We ran r2SCAN+rVV10 on a shorted capacitor of tetragonal (P4mm) BaTiO3 (001) between SrO-ended SrVO3(001) electrodes (17 cation planes thick, ending in TiO2, cubic perovskite SrVO3 strained to fit the film, abrupt single-domain model, at the interface that the polarization points toward) (remark: not checked against measurements) and found that its number of contacts per unit area between film Ti and electrode Sr atoms is 25.4 per nm², its length of the shortest contact between titanium in the film and strontium in the electrode is 3.39 Å, its average Ti(film)–Sr(electrode) contact distance is 3.39 Å, its number of contacts per unit area between film Ba and electrode Sr atoms is 6.4 per nm², its length of the shortest contact between barium in the film and strontium in the electrode is 3.94 Å and its average Ba(film)–Sr(electrode) contact distance is 3.94 Å. We ran r2SCAN+rVV10 on a short-circuited thin-film capacitor of (001)-oriented P4mm PbTiO₃ contacted by the SrO planes of two SrRuO₃(001) electrodes (17 cation planes thick, ending in TiO2, at -2% biaxial strain, cubic perovskite SrRuO3 strained to fit the film, abrupt single-domain model, at the interface that the polarization points away from) (remark: not checked against measurements) and found that its number of contacts per unit area between film Ti and electrode Sr atoms is 27.7 per nm², its length of the shortest contact between titanium in the film and strontium in the electrode is 3.37 Å and its average Ti(film)–Sr(electrode) contact distance is 3.37 Å.